Relaxed structures from a DFT study of interstitial K in HfZrO4 (P21)

They can include metastable forms and reference structures, such as a clean host or a free molecule. Learned potentials proposed many of the starting structures, and made any amorphous part.

A periodic cell (Hf16KO64Zr16, charge -1), relaxed in r2SCAN with forces of up to 0.15 eV/Å left:
97
Lattice="-0.0046 0 10.5321 10.0993 0 5.2652 -0.0023 10.1551 5.266" pbc="T T T"
Zr 1.235 2.701 2.406
Zr 4.099 0.048 2.727
O 2.794 3.467 3.476
O 0.119 1.342 3.847
O 0.149 6.345 3.838
O 5.31 1.315 3.908
O 0.123 3.841 4.05
O 2.832 0.74 4.513
O 2.796 5.923 4.548
O 7.946 0.683 4.599
Hf 3.853 2.527 5.069
Hf 6.224 0.018 5.446
Hf 1.181 5.026 5.367
Hf 1.14 0.021 5.524
O 7.214 3.264 5.95
O 2.17 3.224 5.968
O 2.198 8.431 5.955
O 10.078 1.241 6.409
O 4.81 1.268 6.46
O 4.811 6.334 6.464
O 4.832 3.797 6.672
O 2.152 5.661 7.14
O 2.134 0.719 7.194
O 7.191 0.771 7.15
O 7.168 5.782 7.176
Zr 1.168 2.571 7.737
Zr 1.198 7.401 7.701
Zr 6.206 7.602 7.728
Zr 6.184 2.552 7.753
K 1.452 10.024 7.916
Zr 3.871 0.019 8.028
Zr 3.861 5.035 8.108
Zr 8.875 5.09 8.063
O 2.953 8.258 8.535
O 2.867 3.212 8.646
O 7.87 3.283 8.624
O 7.924 8.282 8.606
O 0.163 1.245 9.072
O 5.185 1.257 9.097
O 0.091 6.317 9.105
O 5.207 6.332 9.14
O 0.173 3.796 9.321
O 5.294 8.887 9.318
O 5.187 3.792 9.38
O 0.109 8.869 9.439
O 2.805 0.699 9.785
O 7.866 0.781 9.813
O 7.847 5.816 9.835
O 2.748 5.908 9.762
Hf 8.922 2.546 10.336
Hf 3.845 7.648 10.305
Hf 8.886 7.582 10.371
Hf 3.747 2.43 10.511
Hf 1.106 5.137 10.667
Hf 6.172 5.059 10.693
O 2.167 3.509 11.181
O 2.197 8.397 11.227
O 7.265 3.327 11.261
O 7.232 8.364 11.25
O 5.096 1.294 11.642
O 9.864 1.269 11.728
O 9.903 6.271 11.679
O 4.812 6.352 11.707
O 9.903 3.784 11.92
O 9.872 8.797 11.897
O 4.851 8.894 11.905
O 4.827 3.8 11.984
O 2.79 1.421 12.25
O 2.139 5.85 12.42
O 7.238 0.71 12.461
O 7.172 5.79 12.452
Zr 6.251 2.573 12.975
Zr 1.182 7.605 12.991
Zr 6.187 7.616 12.972
Zr 8.862 5.033 13.302
Zr 3.842 5.128 13.331
Zr 8.832 10.115 13.333
O 7.95 3.214 13.893
O 7.871 8.313 13.898
O 2.852 8.369 13.875
O 5.202 6.362 14.394
O 5.217 3.824 14.587
O 0.146 8.845 14.56
O 5.229 8.891 14.551
O 7.85 5.793 15.085
Hf 3.865 7.648 15.626
Hf 8.879 7.596 15.628
Hf 8.92 2.515 15.654
Hf 1.1 10.086 15.758
Hf 6.258 10.13 15.91
Hf 6.187 5.06 15.969
O 7.264 8.375 16.523
O 9.854 6.36 16.996
O 4.863 8.865 17.122
O 9.806 3.806 17.152
O 9.924 8.886 17.237
Zr 8.866 10.14 18.568

A periodic cell (Hf16KO64Zr16, charge -1), relaxed in r2SCAN with forces of up to 0.39 eV/Å left:
97
Lattice="-0.0046 0 10.5321 10.0993 0 5.2652 -0.0023 10.1551 5.266" pbc="T T T"
O 0.078 1.348 1.095
Zr 1.183 2.727 2.42
Zr 4.059 0.096 2.749
O 2.834 3.383 3.419
O 5.294 1.318 3.861
O 0.154 6.395 3.877
O 0.127 3.913 4.026
O 0.408 1.498 4.069
O 2.901 0.679 4.511
O 7.921 0.729 4.544
O 2.797 5.894 4.566
Hf 3.839 2.538 5.079
Hf 1.15 5.052 5.397
Hf 1.102 0.043 5.543
Hf 6.221 0.048 5.47
O 7.214 3.338 5.944
O 2.186 3.281 5.968
O 2.202 8.459 5.993
O 4.845 1.3 6.461
O 4.798 6.379 6.508
O 4.836 3.834 6.68
O 7.324 1.018 6.993
O 2.163 0.757 7.157
O 2.146 5.728 7.159
O 7.158 5.821 7.2
Zr 1.153 2.594 7.745
Zr 6.229 2.607 7.727
Zr 1.19 7.411 7.718
Zr 6.209 7.641 7.736
Zr 3.919 0.033 8.017
K 1.234 10.021 8
Zr 3.879 5.065 8.125
Zr 8.863 5.151 8.091
O 2.906 8.312 8.542
O 2.854 3.257 8.65
O 7.891 3.342 8.643
O 7.929 8.307 8.615
O 0.182 1.265 9.072
O 5.252 1.277 9.084
O 0.173 6.315 9.148
O 5.217 6.364 9.145
O 5.291 8.918 9.298
O 0.181 3.797 9.357
O 5.168 3.816 9.389
O 7.917 0.707 9.704
O 2.848 0.754 9.729
O 2.78 5.904 9.776
O 7.849 5.872 9.861
Hf 8.954 2.517 10.293
Hf 3.841 7.673 10.318
Hf 8.935 7.636 10.364
Hf 1.177 0.024 10.505
Hf 3.772 2.479 10.479
Hf 6.26 0.01 10.613
Hf 1.132 5.137 10.688
Hf 6.191 5.068 10.713
O 7.253 3.27 11.22
O 2.21 3.504 11.233
O 2.147 8.36 11.207
O 7.341 8.508 11.318
O 5.036 1.303 11.659
O 9.891 6.298 11.721
O 4.803 6.371 11.714
O 9.819 1.273 11.778
O 4.772 8.91 11.826
O 9.902 3.807 11.918
O 9.881 8.791 11.88
O 4.84 3.806 11.983
O 2.654 1.257 12.203
O 7.21 0.682 12.419
O 7.124 5.698 12.468
O 2.137 5.821 12.464
Zr 6.281 2.584 12.955
Zr 1.194 7.633 13.008
Zr 6.145 7.662 13.01
Zr 8.351 9.679 13.201
Zr 8.877 0.019 13.317
Zr 3.865 5.121 13.339
Zr 8.832 5.078 13.353
O 7.976 3.195 13.873
O 7.986 7.784 13.874
O 2.861 8.377 13.878
O 5.202 6.359 14.445
O 5.214 3.822 14.607
O 0.179 8.902 14.577
O 5.158 8.877 14.626
O 10.059 8.896 14.74
O 7.937 5.639 15.194
Hf 8.894 2.522 15.682
Hf 8.888 7.546 15.698
Hf 3.836 7.639 15.656
Hf 6.172 5.09 15.973
O 7.228 8.355 16.471
O 9.889 6.361 17.045
O 9.844 3.861 17.201
O 4.878 8.922 17.182
O 9.92 8.895 17.273

A periodic cell (Hf16KO64Zr16, charge -2, atomic moments summing to 0.8 μB), relaxed in r2SCAN with forces of up to 0.28 eV/Å left:
97
Lattice="-0.0046 0 10.5321 10.0993 0 5.2652 -0.0023 10.1551 5.266" pbc="T T T"
O 2.137 0.717 1.979
Zr 0.982 2.615 2.5
O 2.284 3.889 3.524
O 0.208 6.337 3.787
O 5.294 1.187 3.936
O 0.171 1.294 3.886
O 2.863 0.845 4.527
Hf 3.894 2.508 5.339
Hf 1.284 5.003 5.274
Hf 1.23 0.026 5.391
O 7.242 3.21 5.997
O 2.201 3.282 6.033
O 2.314 8.446 6.02
O 4.887 6.289 6.405
O 4.887 1.244 6.515
O 9.836 1.285 6.483
O 4.887 3.761 6.746
O 2.198 5.778 7.123
O 7.222 0.652 7.185
O 2.216 0.775 7.167
O 7.192 5.709 7.151
Zr 1.206 7.596 7.66
Zr 6.328 7.569 7.698
Zr 6.285 2.529 7.757
Zr 1.117 2.569 7.764
Zr 3.897 5.104 8.029
Zr 3.904 9.973 8.038
Zr 3.859 0.005 8.072
Zr 8.95 0.007 8.051
Zr 8.882 5.106 8.082
O 7.926 3.22 8.65
O 2.884 3.275 8.628
O 2.906 8.258 8.626
O 8.011 8.271 8.579
O 5.249 1.259 9.094
O 5.245 6.324 9.101
O 0.231 6.371 9.101
O 0.331 1.269 9.25
O 0.18 3.836 9.295
O 5.327 3.794 9.276
O 5.265 8.825 9.334
O 0.261 8.915 9.288
O 10.071 3.836 9.407
O 7.915 0.729 9.829
O 2.869 5.799 9.795
O 7.883 5.827 9.799
O 2.92 0.735 9.859
Hf 3.941 2.577 10.27
Hf 8.964 7.6 10.331
Hf 8.887 2.529 10.441
Hf 3.893 7.579 10.377
Hf 6.198 5.044 10.745
Hf 1.208 5.071 10.703
Hf 6.222 10.14 10.701
Hf 1.226 0.044 10.757
O 7.314 8.394 11.193
O 2.27 8.45 11.22
O 2.148 3.235 11.252
O 7.237 3.224 11.363
O 5.028 1.23 11.645
O 10.002 1.255 11.698
O 4.681 3.996 11.709
O 4.96 6.435 11.707
O 9.981 6.353 11.654
O 4.901 8.908 11.925
O 9.959 8.892 11.913
O 9.89 3.819 11.96
O 2.224 5.963 12.307
O 7.238 0.278 12.403
O 7.281 5.86 12.39
Zr 1.203 7.657 12.975
Zr 6.282 7.653 12.967
K 3.776 2.441 13.128
Zr 6.785 2.106 13.156
Zr 9.034 0.057 13.332
Zr 3.842 5.222 13.342
Zr 8.936 5.158 13.323
O 8.004 8.339 13.841
O 2.902 8.387 13.871
O 7.71 3.641 14.134
O 5.337 6.358 14.375
O 5.278 8.879 14.545
O 0.242 8.896 14.616
O 4.921 3.864 14.75
O 7.814 0.858 15.011
O 7.952 5.91 15.102
O 2.823 6.062 15.083
Hf 8.929 2.555 15.545
Hf 3.944 7.636 15.622
Hf 8.984 7.64 15.614
Hf 6.292 4.998 15.861
Hf 6.251 10.087 15.907
O 7.248 8.215 16.414
O 9.927 6.361 16.975
O 9.849 3.852 17.16
O 4.928 8.812 17.176
O 9.967 8.904 17.156

A periodic cell (Hf16KO64Zr16, charge -5), relaxed in r2SCAN with forces of up to 0.16 eV/Å left:
97
Lattice="-0.0046 0 10.5321 10.0993 0 5.2652 -0.0023 10.1551 5.266" pbc="T T T"
O 2.292 0.723 1.821
Zr 1.306 2.417 2.477
Zr 3.906 0.041 2.848
O 2.904 3.355 3.375
O 0.223 1.256 3.934
O 5.264 1.277 3.924
O 0.292 6.334 3.922
O 7.918 0.709 4.546
O 2.823 0.908 4.513
O 2.898 5.776 4.612
Hf 3.854 2.604 5.094
Hf 1.128 5.018 5.41
Hf 6.229 0.039 5.493
O 2.117 3.208 5.911
O 2.386 8.328 6.01
O 7.318 3.351 6.158
O 10.054 1.269 6.366
O 4.934 6.35 6.438
O 4.68 1.285 6.475
O 0.08 8.683 6.512
O 4.806 3.869 6.614
O 7.066 0.969 7.048
O 2.057 5.606 7.137
O 7.278 5.993 7.08
O 2.121 0.61 7.152
Zr 1.189 2.482 7.729
Zr 6.193 7.65 7.731
Zr 8.697 2.377 7.832
Zr 5.979 2.582 7.796
Zr 1.357 7.485 7.78
Zr 3.836 5.207 8.085
Zr 8.846 5.166 8.104
O 2.824 3.179 8.583
O 7.952 8.338 8.633
O 2.68 8.737 8.82
O 7.371 3.799 8.882
O 0.165 1.214 9.075
O 5.11 1.223 9.12
O 0.247 6.213 9.157
O 5.424 6.263 9.163
O 0.23 3.736 9.315
O 10.063 3.743 9.293
O 5.249 8.873 9.288
O 4.978 3.808 9.431
O 0.22 8.65 9.464
O 2.816 0.666 9.77
O 7.675 1.037 9.76
O 2.803 5.814 9.858
O 7.961 5.958 9.919
Hf 3.877 7.546 10.211
Hf 3.792 2.472 10.373
Hf 9.024 7.642 10.382
Hf 8.93 2.446 10.553
Hf 6.33 4.936 10.582
Hf 1.191 10.058 10.57
Hf 6.224 0.046 10.675
Hf 1.144 5.017 10.719
O 2.222 3.29 11.235
O 7.237 3.217 11.338
O 2.304 8.322 11.293
O 7.355 8.448 11.306
O 9.901 1.144 11.73
O 4.874 1.289 11.736
O 4.851 6.343 11.69
O 9.851 6.248 11.754
O 4.93 8.906 11.893
O 4.855 3.79 11.978
O 9.901 3.754 11.985
O 7.116 5.598 12.42
O 7.218 0.714 12.454
O 2.189 5.759 12.462
Zr 6.236 7.497 12.908
Zr 6.219 2.567 13.024
Zr 1.228 7.604 12.972
Zr 3.902 5.109 13.315
Zr 8.892 5.119 13.348
K 8.734 9.724 13.266
Zr 3.829 10.092 13.267
O 7.925 3.216 13.896
O 7.968 7.556 13.873
O 2.972 8.235 13.876
O 5.295 6.305 14.399
O 0.271 8.869 14.519
O 5.296 3.797 14.608
O 5.345 8.864 14.552
O 8.045 5.513 15.232
Hf 8.959 2.498 15.558
Hf 3.962 7.596 15.626
Hf 8.935 7.49 15.663
Hf 6.271 5.042 16.008
Hf 1.185 10.068 15.988
O 7.327 8.488 16.435
O 9.98 6.331 17.019
O 9.951 3.777 17.194
O 9.955 8.83 17.217
O 4.886 8.917 17.188
Zr 8.914 10.099 18.569

A periodic cell (Hf32KO128Zr32, charge -5), relaxed in r2SCAN with forces of up to 0.12 eV/Å left:
193
Lattice="10.1016 -10.1551 -0.0009 -10.1016 -10.1551 0.0009 -10.097 0 -10.5312" pbc="T T T"
Hf -13.979 -15.247 -10.391
Hf -8.974 -15.245 -10.362
Hf -8.895 -10.216 -10.359
Hf -19.032 -10.138 -10.362
Hf -3.864 -10.116 -10.366
Hf -8.904 -5.067 -10.356
Hf -13.984 -10.089 -10.322
Hf -13.93 -5.055 -10.35
O -7.97 -17.091 -9.882
O -2.886 -6.923 -9.883
O -7.819 -6.806 -9.854
O -12.881 -11.878 -9.769
O -7.728 -11.947 -9.781
O -2.827 -11.862 -9.85
O -7.868 -1.76 -9.828
O -12.827 -6.704 -9.681
O -10.129 -8.849 -9.462
O -5.193 -13.938 -9.385
O -0.226 -8.896 -9.357
O -5.215 -8.83 -9.351
O -10.234 -3.753 -9.364
O -5.233 -3.779 -9.355
O -10.389 -14.037 -9.326
O -10.043 -11.6 -9.331
O -15.53 -8.863 -9.324
O -5.289 -16.425 -9.204
O -15.315 -11.388 -9.161
O -10.344 -16.521 -9.141
O -5.217 -11.359 -9.138
O -0.18 -11.412 -9.125
O -10.212 -6.329 -9.149
O -5.244 -6.316 -9.138
O -13.121 -9.126 -8.777
O -2.845 -14.324 -8.722
O -7.813 -9.412 -8.706
O -8.012 -19.646 -8.587
O -13.104 -14.705 -8.6
O -8.061 -14.676 -8.624
O -2.898 -9.418 -8.612
O -7.899 -4.323 -8.625
Zr -8.955 -17.752 -8.072
Zr -13.966 -12.763 -8.099
Zr -3.926 -12.654 -8.068
Zr -8.774 -7.697 -8.089
Zr -3.864 -7.566 -8.089
Zr -8.914 -2.517 -8.079
Zr -8.758 -12.771 -8.013
Zr -11.479 -7.74 -7.986
Zr -14.209 -7.524 -8.008
K -11.453 -10.543 -7.816
Zr -16.373 -10.159 -7.767
Zr -11.309 -15.182 -7.716
Zr -6.269 -15.09 -7.715
Zr -6.198 -10.087 -7.692
Zr -1.204 -10.134 -7.744
Zr -11.359 -4.972 -7.718
Zr -6.224 -5.038 -7.727
O -7.298 -17.1 -7.193
O -12.243 -12.706 -7.173
O -2.17 -11.917 -7.178
O -2.143 -6.972 -7.224
O -7.16 -1.872 -7.206
O -7.192 -6.779 -7.139
O -7.454 -11.528 -6.942
O -12.8 -6.357 -6.91
O -15.091 -8.882 -6.669
O 0.16 -8.884 -6.676
O -9.871 -14.057 -6.635
O -4.692 -14.023 -6.629
O -9.844 -8.854 -6.591
O -4.825 -8.843 -6.65
O -9.825 -3.787 -6.641
O -4.845 -3.809 -6.639
O -9.924 -16.532 -6.476
O -14.886 -11.412 -6.511
O -4.866 -11.409 -6.484
O 0.231 -11.403 -6.504
O -10.114 -6.36 -6.49
O -4.821 -6.322 -6.475
O -5.106 -16.46 -6.37
O -9.896 -11.617 -6.325
O 2.814 -9.462 -5.981
O -2.195 -9.419 -5.952
O -7.227 -9.227 -5.975
O -12.516 -9.096 -6.01
O -7.291 -14.506 -5.92
O -2.145 -14.323 -5.896
O -7.229 -4.325 -5.938
O -2.091 -4.638 -5.821
Hf -6.244 -12.755 -5.577
Hf -1.157 -12.636 -5.452
Hf -1.202 -7.598 -5.452
Hf -6.314 -17.785 -5.429
Hf -11.254 -12.789 -5.409
Hf -6.21 -7.549 -5.422
Hf -6.196 -2.519 -5.446
Hf -11.262 -7.664 -5.26
Hf -3.786 -15.302 -5.188
Hf -8.877 -10.228 -5.238
Hf -8.968 -15.257 -5.101
Hf -13.978 -10.09 -5.126
Hf -3.884 -10.133 -5.083
Hf 1.148 -10.14 -5.112
Hf -8.954 -5.082 -5.128
Hf -3.87 -5.097 -5.076
O 2.218 -11.947 -4.582
O -2.902 -6.935 -4.553
O 2.137 -6.899 -4.572
O -7.907 -6.843 -4.571
O -2.802 -1.716 -4.612
O -7.819 -11.996 -4.49
O -2.805 -11.874 -4.537
O -2.817 -16.986 -4.413
O -5.244 -13.944 -4.082
O -0.181 -13.947 -4.06
O -0.209 -8.877 -4.095
O 4.851 -8.871 -4.068
O -5.249 -8.843 -4.052
O -5.237 -3.779 -4.062
O -10.271 -8.938 -4.029
O -0.173 -3.825 -4.024
O -5.184 -11.377 -3.857
O -0.161 -11.414 -3.898
O 4.875 -11.412 -3.893
O -0.227 -6.355 -3.863
O -5.24 -16.505 -3.835
O -0.137 -16.488 -3.813
O -10.229 -11.437 -3.809
O -5.233 -6.307 -3.846
O -2.87 -19.583 -3.355
O -2.885 -14.499 -3.352
O 2.16 -14.517 -3.366
O -7.912 -9.444 -3.386
O 2.166 -9.444 -3.375
O -2.873 -4.316 -3.354
O -7.958 -14.565 -3.329
O -2.904 -9.419 -3.338
Zr -3.881 -17.743 -2.782
Zr -8.877 -12.682 -2.799
Zr -3.871 -12.679 -2.831
Zr 1.196 -12.681 -2.83
Zr -8.885 -7.639 -2.802
Zr -3.881 -7.594 -2.775
Zr 1.173 -7.606 -2.803
Zr -3.853 -2.499 -2.829
Zr -6.216 -15.197 -2.512
Zr -1.2 -15.203 -2.462
Zr -11.263 -10.164 -2.481
Zr -1.197 -10.163 -2.499
Zr -6.227 -10.143 -2.487
Zr 3.868 -10.14 -2.483
Zr -6.238 -5.026 -2.458
Zr -1.164 -5.036 -2.458
O -7.2 -6.883 -1.95
O 2.896 -6.916 -1.957
O -2.172 -17.027 -1.894
O -7.197 -11.953 -1.897
O -2.142 -11.993 -1.915
O 2.922 -12.001 -1.945
O -2.2 -6.834 -1.907
O -2.147 -1.832 -1.944
O 0.172 -8.895 -1.489
O -4.862 -13.953 -1.414
O 0.191 -13.951 -1.398
O -9.921 -8.882 -1.409
O -4.88 -8.866 -1.376
O 5.239 -8.889 -1.418
O -4.843 -3.787 -1.442
O 0.193 -3.798 -1.4
O 0.246 -11.41 -1.303
O -4.872 -16.499 -1.208
O 0.184 -16.506 -1.21
O -9.908 -11.419 -1.171
O -4.836 -11.415 -1.21
O 5.277 -11.402 -1.225
O -4.842 -6.326 -1.206
O 0.23 -6.33 -1.238
O -2.204 -9.398 -0.752
O 2.867 -9.412 -0.755
O -2.208 -14.488 -0.694
O 2.854 -14.5 -0.693
O -7.289 -9.385 -0.737
O 7.901 -9.403 -0.725
O -2.188 -4.291 -0.737
O 2.853 -4.301 -0.718
Hf -1.176 -17.765 -0.179
Hf -6.205 -12.664 -0.185
Hf -1.106 -12.663 -0.156
Hf 3.934 -12.682 -0.179
Hf -6.257 -7.572 -0.179
Hf -1.132 -7.631 -0.243
Hf 3.876 -7.614 -0.194
Hf -1.181 -2.52 -0.152

A periodic cell (Hf16KO64Zr16, charge -4, atomic moments summing to 0.9 μB), relaxed in r2SCAN with forces of up to 0.32 eV/Å left:
97
Lattice="-0.0046 0 10.5321 10.0993 0 5.2652 -0.0023 10.1551 5.266" pbc="T T T"
Zr 1.709 1.943 2.414
O 3.118 3.255 3.333
O 0.145 6.454 3.796
O 0.139 1.331 3.898
O 5.256 1.282 3.871
O 2.729 0.902 4.418
O 2.841 5.761 4.502
O 7.906 0.742 4.582
Hf 3.916 2.588 5.038
Hf 1.12 0.13 5.397
Hf 1.169 5.153 5.587
O 2.086 8.102 5.809
O 7.182 3.247 5.96
O 2.195 3.305 5.957
O 4.827 1.242 6.425
O 4.814 6.316 6.449
O 9.906 1.312 6.51
O 4.819 3.794 6.6
O 2.149 0.744 7.176
O 7.174 0.653 7.189
O 7.158 5.832 7.178
O 2.14 5.76 7.254
O 1.777 9.96 7.444
Zr 6.162 2.524 7.72
Zr 6.166 7.645 7.74
Zr 1.212 7.768 7.694
Zr 1.219 2.58 7.768
Zr 8.945 0.068 8.02
Zr 3.834 10.111 7.975
Zr 8.771 5.016 8.101
Zr 3.903 5.053 8.079
O 7.917 3.161 8.575
O 2.974 8.112 8.62
O 7.897 8.392 8.577
O 2.92 3.147 8.704
O 5.213 1.248 9.11
O 0.195 6.422 9.095
O 5.193 6.367 9.104
O 0.202 1.337 9.164
O 5.385 3.876 9.166
O 0.246 3.847 9.322
O 0.165 8.943 9.318
O 5.226 8.891 9.333
O 9.954 4.026 9.661
O 2.926 0.432 9.818
O 7.895 0.708 9.806
O 2.872 5.72 9.775
O 7.813 5.908 9.813
Hf 8.934 7.651 10.29
Hf 8.893 2.524 10.389
Hf 3.764 7.514 10.438
Hf 3.599 2.256 10.581
Hf 6.214 5.028 10.645
Hf 1.135 5.139 10.603
Hf 6.206 10.138 10.661
O 2.193 8.599 11.14
O 7.225 8.34 11.189
O 7.286 3.315 11.25
O 2.185 3.509 11.372
O 4.977 1.178 11.699
O 5.008 6.337 11.657
O 9.86 6.392 11.739
O 9.892 1.347 11.778
O 9.77 8.894 11.812
O 4.888 3.723 11.854
O 4.858 8.849 11.916
O 9.976 3.855 12.079
O 2.494 6.283 12.153
O 7.248 0.715 12.418
O 7.233 5.765 12.474
Zr 6.283 7.632 12.947
Zr 1.183 7.78 12.907
Zr 6.236 2.53 12.992
Zr 4.032 5.099 13.238
K 1.345 4.639 13.322
Zr 8.92 5.116 13.333
Zr 3.887 10.146 13.277
Zr 8.92 0.083 13.362
O 2.922 8.321 13.811
O 7.977 3.233 13.879
O 7.964 8.317 13.853
O 5.289 6.378 14.414
O 5.278 8.871 14.523
O 0.181 8.963 14.502
O 5.379 3.831 14.554
O 7.937 5.82 15.137
Hf 3.856 7.578 15.542
Hf 8.933 7.661 15.616
Hf 8.958 2.606 15.679
Hf 6.229 10.115 15.9
Hf 6.228 5.09 15.961
Hf 1.166 10.131 16.002
O 7.226 8.331 16.477
O 9.663 3.997 17.016
O 10.027 6.464 16.965
O 4.815 8.824 17.099
O 9.855 8.988 17.135

A periodic cell (Hf16KO64Zr16, charge +1), relaxed in HSE06:
97
Lattice="-0.0046 0 10.5321 10.0993 0 5.2652 -0.0023 10.1551 5.266" pbc="T T T"
O 2.007 0.388 2.131
Zr 1.18 2.437 2.499
O 5.205 1.284 3.825
O 0.147 1.301 3.884
O 0.192 6.379 3.875
O 0.181 3.837 4.077
O 2.821 0.803 4.55
O 2.886 5.809 4.643
Hf 3.848 2.531 5.127
Hf 6.259 0.027 5.398
Hf 1.15 0.052 5.444
Hf 1.154 5.12 5.461
O 2.152 8.309 5.946
O 2.188 3.324 5.983
O 7.293 3.314 6.033
O 4.857 1.255 6.396
O 4.845 6.364 6.519
O 9.765 1.305 6.556
O 4.885 3.801 6.805
O 7.19 0.728 7.169
O 2.167 0.808 7.194
O 2.151 5.814 7.222
O 7.209 5.819 7.261
Zr 1.131 2.603 7.723
Zr 1.209 7.717 7.707
Zr 6.244 2.528 7.755
Zr 6.212 7.622 7.783
Zr 8.89 0.038 8.053
Zr 3.837 5.084 8.061
Zr 8.919 5.091 8.116
Zr 3.849 10.142 8.091
O 7.918 3.299 8.625
O 2.915 8.325 8.631
O 7.923 8.375 8.62
O 2.812 3.269 8.671
O 5.17 1.118 8.933
O 0.167 1.341 9.132
O 0.085 6.486 9.111
O 5.18 6.303 9.156
O 0.195 3.924 9.334
O 0.177 8.95 9.329
O 5.239 8.887 9.312
O 5.176 3.696 9.477
O 2.913 0.268 9.698
O 7.857 0.783 9.798
O 2.666 5.96 9.783
O 7.929 5.826 9.852
Hf 3.769 2.022 10.065
Hf 8.931 2.572 10.367
Hf 3.864 7.613 10.363
Hf 8.944 7.66 10.372
Hf 0.88 5.366 10.635
Hf 6.268 5.014 10.747
Hf 1.154 0.098 10.772
O 1.983 2.212 11.084
K 3.255 4.212 11.17
O 7.275 8.403 11.242
O 7.302 3.28 11.274
O 2.268 8.509 11.316
O 4.825 1.322 11.664
O 9.893 1.323 11.758
O 4.8 6.325 11.766
O 9.918 6.403 11.759
O 4.93 8.839 11.866
O 9.897 8.936 11.921
O 9.906 3.867 11.955
O 5.216 3.994 12.313
O 7.216 0.702 12.43
O 2.082 5.828 12.419
O 7.258 5.898 12.443
Zr 1.166 7.638 13.027
Zr 6.247 7.637 12.985
Zr 6.303 2.523 13.079
Zr 3.795 9.952 13.12
Zr 8.923 0.033 13.343
Zr 8.889 5.151 13.317
Zr 3.941 5.197 13.542
O 2.875 3.296 13.726
O 2.971 8.099 13.79
O 7.932 3.346 13.92
O 7.896 8.39 13.888
O 5.319 6.37 14.472
O 0.204 8.948 14.587
O 5.249 8.857 14.56
O 5.166 3.844 14.787
O 7.882 0.842 15.045
O 7.933 5.84 15.14
Hf 8.96 2.601 15.648
Hf 8.853 7.738 15.621
Hf 3.883 7.668 15.668
Hf 6.257 5.098 16.048
Hf 6.227 10.135 15.958
O 7.183 8.365 16.533
O 9.78 6.48 17.055
O 10.073 3.887 17.186
O 4.844 8.913 17.214
O 9.918 8.949 17.198

A periodic cell (Hf16KO64Zr16, charge -1), relaxed in HSE06 with forces of up to 0.12 eV/Å left:
97
Lattice="-0.0046 0 10.5321 10.0993 0 5.2652 -0.0023 10.1551 5.266" pbc="T T T"
O 1.995 0.385 2.152
Zr 1.173 2.423 2.472
Zr 3.87 0.029 2.791
O 5.214 1.313 3.847
O 0.167 1.302 3.876
O 0.191 6.373 3.869
O 0.202 3.83 4.09
O 2.856 0.757 4.598
O 2.886 5.783 4.672
Hf 3.873 2.542 5.119
Hf 6.242 0.048 5.411
Hf 1.143 5.098 5.501
O 2.091 8.238 5.946
O 2.213 3.242 6.01
O 7.293 3.341 6.03
O 4.884 1.324 6.431
O 4.844 6.425 6.505
O 9.766 1.3 6.558
O 4.871 3.855 6.808
O 2.006 0.477 7.212
O 7.195 0.745 7.169
O 2.141 5.828 7.227
O 7.208 5.822 7.265
Zr 1.202 7.703 7.71
Zr 1.353 2.398 7.756
Zr 6.239 2.572 7.756
Zr 6.213 7.654 7.759
Zr 8.878 0.043 8.057
Zr 8.932 5.085 8.109
Zr 3.834 5.152 8.097
O 7.944 3.284 8.622
O 2.938 8.332 8.583
O 7.936 8.367 8.608
O 2.695 3.562 8.797
O 5.356 1.164 9.064
O 0.178 1.31 9.144
O 0.076 6.457 9.091
O 5.205 6.359 9.171
O 0.151 8.921 9.288
O 5.257 8.936 9.274
O 5.171 3.752 9.438
O 0.111 3.924 9.389
O 7.928 0.742 9.838
O 7.939 5.824 9.847
O 2.702 6.003 9.818
Hf 3.705 2.074 9.889
O 3.086 0.051 9.955
Hf 8.963 2.568 10.401
Hf 3.865 7.672 10.357
Hf 8.948 7.663 10.361
Hf 0.907 5.354 10.599
Hf 6.199 0.042 10.695
Hf 6.269 5.053 10.749
Hf 1.126 10.144 10.666
Hf 1.189 0.071 10.769
O 1.967 2.166 11.021
K 3.264 4.166 11.202
O 2.129 8.334 11.193
O 7.25 8.409 11.218
O 7.304 3.3 11.251
O 9.906 1.298 11.748
O 4.825 1.351 11.698
O 4.797 6.378 11.762
O 9.903 6.391 11.75
O 4.879 8.922 11.843
O 0 3.876 11.943
O 9.885 8.936 11.905
O 9.944 3.843 11.973
O 5.233 4.062 12.321
O 7.226 0.717 12.431
O 2.082 5.783 12.447
O 7.261 5.918 12.438
Zr 6.263 2.532 13.044
Zr 1.173 7.642 12.989
Zr 6.208 7.673 12.959
Zr 8.938 0.035 13.322
Zr 8.893 5.093 13.298
Zr 3.816 10.097 13.265
Zr 3.905 5.236 13.548
O 2.887 3.257 13.718
O 2.961 8.065 13.764
O 7.902 3.316 13.907
O 7.889 8.383 13.858
O 5.292 6.402 14.465
O 5.286 8.872 14.528
O 0.216 8.937 14.567
O 5.164 3.87 14.783
O 7.89 0.817 15.047
O 7.898 5.845 15.126
Hf 8.948 2.587 15.643
Hf 3.857 7.744 15.64
Hf 8.817 7.715 15.601
Hf 6.232 5.136 16.044
O 7.164 8.36 16.516
O 9.78 6.442 17.027
O 4.842 8.944 17.196
O 9.852 8.919 17.162
